DFT results

amorphous InGaZnO4 of low density (5.24 g/cm³), Ga atom (with a share of the trapped electrons; neighbours O at 1.84, 1.91 and 1.91 Å; nearest metal In at 2.67 Å; 1.42 Å from the defect) at an O vacancy (charge 0; the missing O was bonded to 1 In, 1 Ga and 1 Zn; nearest metals In at 1.4 Å, Ga at 1.4 Å, Zn at 2.6 Å, Zn at 3.4 Å and Zn at 3.5 Å) by r²SCAN ΔSCF (remark: not checked against measurements; a learned potential made the glass) -> core-level Ga 2p binding-energy shift (relative to its element's mean in the defect-free film) 0.04 eV
amorphous In-Ga-Zn oxide (In:Ga:Zn = 1:4:1), Ga atom (with a share of the trapped electrons; neighbours O at 1.91, 1.94, 2.10 and 2.25 Å; nearest metal Ga at 2.96 Å; 1.5 Å from the defect) at an O vacancy (charge 0; the missing O was bonded to 3 Ga; nearest metals Ga at 1.5 Å, Ga at 1.7 Å, Ga at 2.3 Å, Ga at 3.1 Å and Zn at 3.1 Å) by HSE06 ΔSCF on r²SCAN geometries (remark: not checked against measurements; a learned potential made the glass) -> core-level Ga 2p binding-energy shift (relative to its element's mean in the defect-free film) -0.49 eV